Computed values

crystal; system; method; remark; ΔE_rxn [eV]
AsGaIn≡As• defect near the interface of Al2O3 on As-ended In0.5Ga0.5As(001); 1.4 Å into the In0.5Ga0.5As from interface 2, the lower As-terminated (001) face of In0.5Ga0.5As against Al2O3, total charge 0, reaction: among the atoms of As• + H2S, a step that forms As-S; HISS; "one path at one site in one model; the start was held apart, and is no minimum; not checked against measurements"; -0.28